Computed values

[r2SCAN+rVV10] organosilicate glass (SiCOH) with two methyl groups to three Si (modelled as Si27C18O45H54), reaction Si-CH3 + HBr → Si-Br + CH4 of one molecule with one Si-CH3 bond, at one 1.85 Å bond picked for a low product, with the attacked Si bonded to 3 O and 1 C, and the leaving C to 3 H and 1 Si at angles of 111°, 111° and 111° to the bond, before the molecule comes (remark: the glass is a bond-switching model): Bader effective charge of the Si being attacked = 3.16 e, Bader charge on the leaving C atom = -0.72 e
[r2SCAN+rVV10] a-SiOCN containing 11 at.% H (Si40O40N18C10H14 cell), reaction Si-N + HF → Si-F + H-N of one molecule with one Si-N bond, at one 1.73 Å bond picked for a low transition state, with the attacked Si bonded to 3 O and 1 N, and the leaving N to 1 H and 2 Si at angles of 116° and 116° to the bond, with the molecule beside it, before it reacts (remark: the glass is a bond-switching model): Bader effective charge of the Si being attacked = 3.22 e, Bader charge on the leaving N atom = -1.93 e, net atomic charge of the molecule's F from Bader analysis = -0.79 e, Bader charge of the transferred hydrogen = 0.69 e
[r2SCAN+rVV10] hydrogenated amorphous silicon carbonitride (SiCN:H) with 39% H (modelled as Si36N22C28H54), reaction Si-N + HBr → Si-Br + H-N of one molecule with one Si-N bond, at one 1.77 Å bond picked for a low transition state, with the attacked Si bonded to 1 H, 1 N and 2 C, and the leaving N to 1 H and 2 Si at angles of 114° and 121° to the bond, in the product (remark: the glass is a bond-switching model): Bader effective charge of the Si being attacked = 2.68 e, Bader charge on the leaving N atom = -1.62 e, net atomic charge of the molecule's Br from Bader analysis = -0.70 e, Bader charge of the transferred hydrogen = 0.42 e
[r2SCAN+rVV10] H-free amorphous silicon oxycarbide with 9 at.% C (Si42C10O64 model), reaction Si-O + H2O → Si-OH + H-O of one molecule with one Si-O bond, at one 1.68 Å bond picked for a low transition state and for a low product, with the attacked Si bonded to 3 O and 1 C, and the leaving O to 2 Si at an angle of 125° to the bond, at the transition state (remark: the glass is a bond-switching model): Bader effective charge of the Si being attacked = 3.11 e, Bader charge on the leaving O atom = -1.55 e, net atomic charge of the molecule's O from Bader analysis = -1.38 e, Bader charge of the transferred hydrogen = 0.68 e
[r2SCAN+rVV10] Si22C22O33H66 supercell representing low-k OSG (SiCOH) with one terminal methyl per Si, reaction Si-O + H2 → Si-H + H-O of one molecule with one Si-O bond, one representative Si–O–Si bridge (angle 133°, bond to be broken 1.63 Å), attacked Si linked to 3 O and 1 C, leaving O to 2 Si, molecule alongside but not yet reacted (remark: the glass is a bond-switching model): Bader effective charge of the Si being attacked = 3.15 e, Bader charge on the leaving O atom = -1.64 e, net Bader charge on the reacting molecule's attacking H = -0.02 e, Bader charge of the transferred hydrogen = 0.02 e
[r2SCAN+rVV10] hydrogenated amorphous silicon, with 10% H (modelled as H12Si108), reaction Si-H + H2 → Si-H + H2 of one molecule with one Si-H bond, at one 1.49 Å bond picked as typical, with the attacked Si bonded to 1 H and 3 Si, and the leaving H to 1 Si, at the transition state (remark: a learned potential made the glass; other bonds change too): Bader effective charge of the Si being attacked = 0.80 e, Bader charge on the leaving H atom = -0.37 e, net Bader charge on the reacting molecule's attacking H = -0.44 e, Bader charge of the transferred hydrogen = 0.07 e
[r2SCAN+rVV10] amorphous SiC:H dielectric whose H atomic fraction is 42% (represented by Si40C44H60), reaction Si-Si + HCl → Si-Cl + H-Si of one molecule with one Si-Si bond, at one 2.28 Å bond picked for a low transition state, with the attacked Si bonded to 2 C and 2 Si, and the leaving Si to 3 C and 1 Si at angles of 103°, 112° and 117° to the bond, with the molecule beside it, before it reacts (remark: the glass is a bond-switching model): Bader effective charge of the Si being attacked = 1.61 e, Bader charge on the leaving Si atom = 1.80 e, net atomic charge of the molecule's Cl from Bader analysis = -0.38 e, Bader charge of the transferred hydrogen = 0.33 e
[r2SCAN+rVV10] amorphous SiO2 with one OH group per six Si atoms (Si36O75H6 model), reaction Si-O + HCl → Si-Cl + H-O of one molecule with one Si-O bond, single typical site, bond length 1.64 Å, target Si coordination: 4 O, leaving O coordination: 2 Si, bond angle at O: 132°, evaluated for the reaction product (remark: the glass is a bond-switching model): Bader effective charge of the Si being attacked = 3.19 e, Bader charge on the leaving O atom = -1.47 e, net atomic charge of the molecule's Cl from Bader analysis = -0.75 e, Bader charge of the transferred hydrogen = 0.64 e
[r2SCAN+rVV10] amorphous Si4O5N2, reaction Si-N + HF → Si-F + H-N of one molecule with one Si-N bond, at one 1.84 Å bond picked for a low product, with the attacked Si bonded to 3 O and 1 N, and the leaving N to 3 Si at angles of 110° and 142° to the bond, in the product (remark: a learned potential made the glass): Bader effective charge of the Si being attacked = 3.27 e, Bader charge on the leaving N atom = -2.00 e, net atomic charge of the molecule's F from Bader analysis = -0.86 e, Bader charge of the transferred hydrogen = 0.47 e
[r2SCAN+rVV10] amorphous carbon-doped silicon oxide (SiCOH) with a methyl/Si molar ratio of one third (represented by Si30C10O55H30), reaction Si-CH3 + HCl → Si-Cl + CH4 of one molecule with one Si-CH3 bond, at one 1.84 Å bond picked for a low product, with the attacked Si bonded to 3 O and 1 C, and the leaving C to 3 H and 1 Si at angles of 111°, 111° and 111° to the bond, with the molecule beside it, before it reacts (remark: the glass is a bond-switching model): Bader effective charge of the Si being attacked = 3.16 e, Bader charge on the leaving C atom = -0.81 e, net atomic charge of the molecule's Cl from Bader analysis = -0.36 e, Bader charge of the transferred hydrogen = 0.35 e
[r2SCAN+rVV10] amorphous organosilicate dielectric (SiCOH) with a CH2 bridge fraction of 0.25 (model composition Si32C16O48H32), reaction Si-O + HCl → Si-Cl + H-O of one molecule with one Si-O bond, product structure, for one Si–O bond (1.63 Å, Si–O–Si angle 134°) chosen for a low-lying TS, with 2 O and 2 C around the attacked Si and 2 Si around the leaving O (remark: the glass is a bond-switching model; the attacked bond doesn't fully break): Bader effective charge of the Si being attacked = 2.95 e, Bader charge on the leaving O atom = -1.51 e, net atomic charge of the molecule's Cl from Bader analysis = -0.76 e, Bader charge of the transferred hydrogen = 0.66 e
[r2SCAN+rVV10] non-crystalline Si2N2O, reaction Si-O + H2O → Si-OH + H-O of one molecule with one Si-O bond, one representative Si–O–Si bridge (angle 128°, bond to be broken 1.64 Å), attacked Si linked to 1 O and 3 N, leaving O to 2 Si, molecule alongside but not yet reacted (remark: a learned potential made the glass): Bader effective charge of the Si being attacked = 3.13 e, Bader charge on the leaving O atom = -1.64 e, net atomic charge of the molecule's O from Bader analysis = -1.24 e, Bader charge of the transferred hydrogen = 0.61 e
[r2SCAN+rVV10] non-crystalline SiO2, reaction Si-O + H2O → Si-OH + H-O of one molecule with one Si-O bond, at one 1.65 Å bond picked for a low product, with the attacked Si bonded to 4 O, and the leaving O to 2 Si at an angle of 157° to the bond, before the molecule comes (remark: a learned potential made the glass): Bader effective charge of the Si being attacked = 3.27 e, Bader charge on the leaving O atom = -1.64 e
[r2SCAN+rVV10] a-SiN:H ([H] = 20 at.%, cell composition Si44N62H26), reaction Si-H + H2S → Si-SH + H2 of one molecule with one Si-H bond, at one 1.48 Å bond picked for a low product, with the attacked Si bonded to 1 H and 3 N, and the leaving H to 1 Si, at the transition state (remark: the glass is a bond-switching model): Bader effective charge of the Si being attacked = 2.91 e, Bader charge on the leaving H atom = -0.58 e, net atomic charge of the molecule's S from Bader analysis = -0.33 e, Bader charge of the transferred hydrogen = 0.22 e
[r2SCAN+rVV10] phosphosilicate glass with one P to eight Si (modelled as Si32P4O74), reaction Si-O + HCl → Si-Cl + H-O of one molecule with one Si-O bond, at one 1.63 Å bond picked for a low product, with the attacked Si bonded to 4 O, and the leaving O to 2 Si at an angle of 137° to the bond, in the product (remark: the glass is a bond-switching model): Bader effective charge of the Si being attacked = 3.20 e, Bader charge on the leaving O atom = -1.47 e, net atomic charge of the molecule's Cl from Bader analysis = -0.75 e, Bader charge of the transferred hydrogen = 0.66 e
[r2SCAN+rVV10] amorphous SiOₓ with x = 1.75 (modelled as Si40O70), reaction Si-O + H2O → Si-OH + H-O of one molecule with one Si-O bond, at one 1.63 Å bond picked as typical, with the attacked Si bonded to 4 O, and the leaving O to 2 Si at an angle of 139° to the bond, before the molecule comes (remark: the glass is a bond-switching model): Bader effective charge of the Si being attacked = 3.26 e, Bader charge on the leaving O atom = -1.64 e